We ran rev-vdW-DF2 on the band of the rock of NH2 bonded to Si (one mode per cell) at the reacting site after the step N-HfCl3* + N2H4 → N-HfCl2(NHNH2)* + HCl (earlier: HfCl4 binds at N-H and loses Cl as HCl) on β-Si3N4(0001) covered with NH2 (6.0 nm⁻²) and NH (6.0 nm⁻²) (cell covering 1.5 square nanometres) (remark: not checked against measurements; the product may have lower forms; less sure, as it couples to atoms that were held) and found that its per-cell infrared absorption intensity for light polarized normal to the surface is 8.1 km/mol.
We ran r2SCAN+rVV10 on the band of the torsion of OH bonded to Si (one mode per cell) at the reacting site after the step O-SiMe3* + ZrCp(NMe2)3 → O-Zr(C5H5)(NMe2)2* + SiMe3(NMe2) (earlier: SiMe3(NMe2) binds at O-H and loses NMe2 as HNMe2) on (101) surface of α-cristobalite SiO2 with 4.9 Q³ silanols/nm² (cell covering 1.6 square nanometres) (remark: not checked against measurements; the product may have lower forms) and found that its per-cell infrared absorption intensity for light polarized normal to the surface is 0.1 km/mol.
When the band of the antisymmetric B-H stretch of BH2 bonded to Si and Sn (one mode per cell) at the reacting site after the step BH3(g) → BH2* + H* (at the two atoms of one dimer (bare Si and bare Sn)) on clean 2×1-reconstructed Si(001) surface (cell covering 2.4 square nanometres) is calculated with DFT-PBEsol (remark: not checked against measurements; the product may have lower forms; rough, from few k-points), the in-plane IR intensity per cell (x + y) is 24 km/mol.